First-principles data

| Compound | Symmetry | System | Theory | Remark | Result |
|---|---|---|---|---|---|
| gas-phase dissociative electron attachment e⁻ + RhCp(CO)(N2) → Rh(CO)(N2)⁻ + Cp | - | - | r2SCAN-D4//ωB97X-D3(BJ) | not checked against measurements | thermochemical threshold at 0 K 1.37 eV |
| gas-phase ion-pair formation e⁻ + Nb(OMe)2 → Nb(OMe)⁺ + OCH3⁻ + e⁻ | - | - | PBE0-D3(BJ)//ωB97X-D3(BJ) | not checked against measurements | thermochemical threshold at 0 K 9.79 eV |
| reaction Si₂H₃⁺(g) → SiHSiH(g) + H⁺(g) | - | parent molecule: disilenyl radical | ωB97M-V//ωB97X-D3(BJ) | not checked against measurements | ΔE_diss(0 K) 8.16 eV |
| an isolated pair of neutral B and V atoms | - | lowest electronic state found, classical scattering by the repulsive part of the potential, B striking V at rest, by laboratory energy | scalar-relativistic r2SCAN | not checked against measurements | stopping cross section due to elastic nuclear collisions at 121 eV 63.0 eV Å²; stopping cross section due to elastic nuclear collisions at 364 eV 106 eV Å²; stopping cross section due to elastic nuclear collisions at 1212 eV 148 eV Å²; stopping cross section due to elastic nuclear collisions at 3637 eV 174 eV Å² |
| single K atom on unsupported monolayer hexagonal BN with a six-atom ring hole passivated by 6 H, one per rim atom | - | - | rev-vdW-DF2 on r2SCAN+rVV10 geometries | the same calculation in r2SCAN+rVV10 missed its lab check | E_ads at the most favorable site, referenced to the isolated atom, positive for binding 0.24 eV; ETS − E_free atom for penetration through the sheet 1.46 eV; energy of the most strongly bound site measured from the adatom state on the pristine sheet -0.02 eV; ETS for penetration vs. adatom on the pristine sheet 1.68 eV |
| titanium disilicide | Fddd | B randomly substituted for Si, concentration 18% on the silicon sublattice, 11.9 per 100 sites overall, frozen ions, orientationally averaged | PBEsol + Kubo-Greenwood | not checked against measurements | residual resistivity ρ0 78.8 micro-ohm cm; specific residual resistivity of the defects ρ0/c 6.6 μΩ cm per % of sites |
| a-In–Ga–Zn–O with cation ratio In:Ga:Zn = 5:1:3 | - | H atom (neighbours In at 1.94 Å (which has 4 O), In at 2.06 Å (5 O); nearest O at 2.78 and 2.83 Å) at an O vacancy holding two H (charge 0; as two H on metals; the missing O was bonded to 2 In and 1 Zn; nearest metals In at 2.1 Å, In at 2.1 Å, Zn at 2.2 Å, In at 3.2 Å and Zn at 3.2 Å) | LAK on r2SCAN geometries | such values missed their lab check, which had only other elements; a learned potential made the glass | ²H C_Q 0.045 MHz; quadrupolar asymmetry parameter ηQ 0.32 |
| thermal ALD of Ru on Ru(0001) from Ru(MeCp)2, then O2, then NH3 | - | doses: 10 Pa for 2 s then 100 Pa for 10 s then 100 Pa for 10 s, with 5 s purges | a mean-field microkinetic model on rev-vdW-DF2 (worse than guessing on published processes) | this model missed its lab check; the model has no sink for the precursor's carbon, so any that stays limits growth; no sign that the precursor is stable; rests on which adsorbates are assumed to crowd each other; the precursor may go on decomposing, so the real window may end far lower; the film may be impure; the window has gaps | T_max of the ALD window (temperature scan from 50 to 400 °C) 400 °C |
| gas-phase dissociative electron attachment e⁻ + Sn(NHMe)(NEtMe) → Sn(NHMe)⁻ + NEtMe | - | - | ωB97M-V//ωB97X-D3(BJ) | not checked against measurements | thermochemical threshold at 0 K 2.06 eV |
| niobium digermanide | P6₂22 | r2SCAN-relaxed structure | r2SCAN + Boltzmann transport with a constant relaxation time | this method missed its lab check on Hall coefficients for a constant mean free path | low-field Hall coefficient R0 for H ∥ a at T = 295 K 1.72 ×10⁻¹⁰ m³/C; initial slope dρ_H/dB of the ordinary Hall resistivity at 295 K for B ∥ c (negative if electron-like) 0.706 ×10⁻¹⁰ m³/C; orientationally averaged weak-field ordinary Hall coefficient at 295 K 1.38 ×10⁻¹⁰ m³/C |
| amorphous InGaZnO4 of low density (4.75 g/cm³) | - | Ga atom (bonded to 4 O; 3.41 Å from the defect) at an O vacancy (charge +2; the missing O was bonded to 1 In, 1 Ga and 1 Zn; nearest metals In at 2.4 Å, Zn at 2.5 Å, Ga at 3.0 Å, Ga at 3.4 Å and Zn at 3.8 Å) | HSE06 on r2SCAN geometries | such values missed their lab check; a learned potential made the glass; includes a lasting rearrangement of the glass | C_Q (e²qQ/h) of ⁷¹Ga 28.7 MHz |
| bare TiN(100) | - | reaction Mo(PhEt)2 → Mo(PhEt)* + PhEt* (Mo(PhEt)2 = bis(ethylbenzene)molybdenum) at a full inhibitor layer of pyridine (bound by pyridine → C5H4N* + ½ H2; 4.5 per nm²), 1.78 nm² cell, gas at 10 Pa | transition-state theory on rev-vdW-DF2//r2SCAN+rVV10 | not checked against measurements; a structure isn't fully relaxed; from a constrained structure, not a true saddle; its electronic state is in doubt; the final products' energy is unknown; with estimated vibrations | log10 of the net rate per site in s⁻¹ at 150 °C, ignoring competing reactions -97.6; log10 of the net rate per site in s⁻¹ at 250 °C, ignoring competing reactions -79.3; log10 of the net rate per site in s⁻¹ at 350 °C, ignoring competing reactions -66.9 |
| antipolar orthorhombic (Pbca) HfO2 with Si on 12.5% of the cation sites, with the dopants filling adjacent cation planes in turn, normal to the polar phase's a axis | - | stress-free, Hf28Si4O64 cell | r2SCAN | not checked against measurements | calculated band gap Eg (counting any defect levels) 4.29 eV |
| second activated complex formed when an aqueous HF₂⁻ ion cleaves the germanium–silicon bond of the SiGe model compound Ge(SiH₃)(OH)₂-SiH₃ | - | no further explicit waters, etchant at 1 mol/L, associative path; at this point: Ge-Si breaks | B3LYP-D4/C-PCM | - | interatomic distance r(Ge-Si) for the bond to the departing group 3.766 angstrom; imag. freq. (abs. value) 39 cm-1 |
| gaseous RhF(NH2) | - | name: amidofluororhodium | ωB97X-D3(BJ) | a ground state's spin is unsure | energy of zero-point vibrations 0.700 eV; harmonic wavenumber of the lowest-frequency vibration 104 cm-1; highest normal-mode frequency (harmonic) 3665 cm-1 |
| hexafluoroacetylacetone (enol) adsorbed on Ge(100)-(2×1), with one H on each dimer atom | - | molecular adsorbate, areal density 0.78 nm⁻² | RPBE-D3//r2SCAN+rVV10 | not checked against measurements | E_slab+ads − E_slab − E_ads,free -0.26 eV |
| Si(100)-(2×1), with one H on each dimer atom | - | C atom (in CO2; bonded to 2 O, and to Si of the surface) of reacted CO2 (inserted into a surface Si-Si bond), coverage 0.85 per nm² | r2SCAN on r2SCAN+rVV10 geometries | other products may be lower | C Bader charge (ground state) 1.02 e |
| gaseous HfCl(NMe2)2 | - | name: chlorobis(dimethylamido)hafnium | ωB97M-V without VV10//ωB97X-D3(BJ) | - | permanent dipole moment 3.00 D |
| near-interfacial V_O in an amorphous Al₂O₃/SiO₂ bilayer, both layers amorphous | - | distance to interface 1 = 5.9 Å, in a-SiO₂, Si coordination number 2 | TASK | one site in one model; not converged with the cell's size; the same calculation in HSE06 missed its lab check | trap energy ET − EV for the +2/+1 transition, with respect to the a-Al₂O₃ valence band 1.64 eV; trap energy ET − EV for the +1/0 transition, with respect to the a-Al₂O₃ valence band 2.01 eV; trap energy ET − EV for the 0/-1 transition, with respect to the a-Al₂O₃ valence band 5.26 eV; trap energy ET − EV for the -1/-2 transition, with respect to the a-Al₂O₃ valence band 5.68 eV |
| Al₀.₈₃Sc₀.₁₇N (wurtzite), Lu content 16.7% of cation sites | - | zero stress, one Al₃₂Sc₈Lu₈N₄₈ special quasirandom structure (SQS) | r2SCAN+rVV10 | - | mean Bader net atomic charge on aluminum 2.49 e; mean Bader net atomic charge on lutetium 1.92 e; mean Bader net atomic charge on scandium 1.89 e; mean Bader net atomic charge on nitrogen -2.29 e |
| aqueous conversion of [Mn(NH3)3(H2O)3]²⁺ (octahedral, sextet) to [Mn(NH3)3(H2O)]²⁺ (tetrahedral, sextet) | - | water gained or lost referenced to the liquid | r2SCAN-D4/SMD//B3LYP-D4 with no outer waters | not checked against measurements | Gibbs energy change under standard-state conditions at 25 °C 20.9 kJ/mol |
| the gas-phase dissociative electron attachment e⁻ + BOCl2 → BOCl⁻ + Cl | - | - | r2SCAN-D4//ωB97X-D3(BJ) | not checked against measurements | thermochemical threshold at 0 K 1.05 eV |
| rutile TiO2 with 1 Pb for Ti and 1 O vacancy in 16 formula units | - | lowest arrangement found, stress-free, space group Cm, the ideal rutile cell's axes a ≤ b, single domain at 0 K and fixed strain | PBEsol | the same calculation in r2SCAN+rVV10 missed its lab check; the rutile cell is partly reconstructed; the rutile cell can't hold a distortion that may lower it; the cell is polar, so this may be a frozen ferroelectric's response; undoped rutile TiO2 comes out much too soft | mean static relative permittivity 139; a-axis static dielectric constant 98.5; static relative permittivity along the b axis 98.5; static relative permittivity along the c axis 221 |
| titanium carbide | Fm3̄m | Cl randomly substituted for C, C-site fraction 6%, overall site fraction 2.9/100 | PBEsol | - | root mean square deviation (RMSD) of atomic positions from the lattice sites 0.09 angstrom; largest principal strain against the perfect crystal at equal volume (in any cell, uncertain by up to 2 points) 0.1 % |